[PET-OMat-S (machine-learned potential)] Pb2GeSi3N8 (space group Pm): atomic volume = 13.2 Å^3/atom
[PBEsol] NiCu5 (space group Cmmm), (010) surface, slab thickness = 10.6 Å: ⟨dNN⟩ = 2.470 angstrom, slab thickness d between the centres of the outermost atoms = 8.751 angstrom, shortest interatomic distance = 2.450 angstrom
[PET-MAD-S 1.6 (machine-learned potential)] NaBiSSe (space group R3m), (11-20) surface, 8.2 Å film: E_surf = 0.40 J/m²
[PBE] B2 CoAl (space group Pm-3m): density of states N(E) averaged over approximately EF ± 0.4 eV = 0.426 states/eV per atom